First-principles data

Q: What does PET-OMAD-S+D3(BJ) (machine-learned potential) give for Zr3SeS5 [No. 146]?
A: The lowest optical phonon at the zone centre (negative if imaginary) is 78.37 cm⁻¹.

Q: What does r2SCAN give for MgO [Fm-3m] (+0.5% uniaxial strain along [111])?
A: The theoretical smallest direct gap is 5.677 eV.
Measurements on unstrained MgO (rock-salt, Fm-3m) find a band gap of 7.8 eV (approximate).

Task: estimate the HSE06 result for Ge2Si [No. 225] (remark: doubtful: it relaxed to a cell whose proportions differ from the given one's by over 8%).
Answer: density of states within about 0.2 eV of the Fermi level 0.393 states/eV per atom and mean Fermi velocity 13.07 10⁵ m/s

Task: estimate the PET-OMAD-S (machine-learned potential) result for HfNb2Al [No. 123].
Answer: volume 18 Å³/atom

Q: What does PBEsol give for Sc2InGaN4 [No. 38] (uniaxial [100] strain of -2.4%)?
A: The volume is 14 Å³/atom.

Task: estimate the HSE06 result for BaAu2Bi2 [No. 11].
Answer: volume 29 Å³/atom

Q: What does N12 give for Ga2Al5As4Sb3 [No. 160]?
A: The lowest optical phonon at the zone centre (negative if imaginary) is 32.13 cm⁻¹.

Task: estimate the LDA result for Ca3BAsO3 [P63/mmc].
Answer: volume 16 Å³/atom

Q: What does HSE06+BSE give for K2HfTeO6 [Fm-3m] (+2.4% uniaxial strain along [001], other dimensions held)?
A: The binding energy of the lowest direct exciton is 0.635 eV and the refractive index at 589 nm with excitons is 2.046.

Task: estimate the r²SCAN+D3(BJ) result for TiAuCl6 [No. 2] (lattice parameters set to ZrAuCl6 values).
Answer: net magnetic moment 0.1 μB/atom

Q: What does HSE06 give for Ru2NiAl3 [No. 65]?
A: The density of states within about 0.2 eV of the Fermi level is 0.170 states/eV per atom.

Task: estimate the r2SCAN result for Fr2Li3I5 [C2/m].
Answer: mean electron effective mass 0.32 m_e